Computed values

HSE06 run on CaGe₂Cl₆ (#14) finished: theoretical direct band gap = 4.97 eV, theoretical band gap in the presence of spin-orbit coupling = 4.78 eV
HSE06 run on pyrochlore scandium digermanate finished: theoretical direct band gap = 5.74 eV, theoretical band gap in the presence of spin-orbit coupling = 5.63 eV, density ρ = 5.23 g/cm³, formation energy with respect to competing phases = 20 meV/atom
HSE06 run on huntite-type yttrium gallium borate (#155) finished: theoretical direct band gap = 7.05 eV, theoretical band gap in the presence of spin-orbit coupling = 6.77 eV
HSE06 run on hexagonal perovskite derivative Ba₇Nb₄MoO₂₀ finished: theoretical direct band gap = 3.58 eV, theoretical band gap in the presence of spin-orbit coupling = 3.56 eV, density ρ = 5.89 g/cm³, formation energy with respect to competing phases = 43 meV/atom
r2SCAN+rVV10 run on ZnAl₂Se₂S₂ (#5) finished: theoretical direct band gap = 3.09 eV
HSE06 run on C₁₂TeF₁₀ (bis(pentafluorophenyl)tellurium) (#4) finished: theoretical direct band gap = 3.74 eV
HSE06 run on Ba₄MgSi₂N₆ (#70) finished: theoretical direct band gap = 2.73 eV, theoretical band gap in the presence of spin-orbit coupling = 2.57 eV
HSE06 run on BiAl₂Se₄ (#126) finished: theoretical direct band gap = 3.06 eV
HSE06 run on Ag8Hg3Sn4NbSe16 (P1) finished: theoretical direct band gap = 0.61 eV
HSE06 run on Na₃CuI₄ (#31) finished: theoretical direct band gap = 3.75 eV, theoretical band gap in the presence of spin-orbit coupling = 3.56 eV
HSE06 run on Ba₂LaRuO₆ (#12) finished: theoretical direct band gap = 2.55 eV
HSE06 run on SnGeTe2 (Pm) finished: theoretical direct band gap = 0.26 eV, theoretical band gap in the presence of spin-orbit coupling = 0.13 eV